Within r2SCAN ΔSCF on r2SCAN+rVV10 geometries, a surface Ru atom (bonded to O and 9 Ru, and to O of the adsorbate; 1.1 Å below the adsorbate-free surface's top heavy atom) beside intact adsorbed Si(nPr)(OMe)3 on O(2×2)/Ru(0001) surface with hcp-site O at 1/4 ML coverage (areal coverage of 0.57 per square nanometer) (remark: its lab check passed, but had no case like this) is found to have a Ru 3d5/2 core-level binding energy relative to E_F (calibrated against one experimental peak) of 280.18 eV, a Ru 3d5/2 binding energy shift relative to the substrate peak of 0.18 eV, a Ru 3d5/2 BE shift from the substrate line (initial-state part only) of 0.23 eV and a Ru 3d5/2 final-state shift vs. the substrate line of -0.05 eV.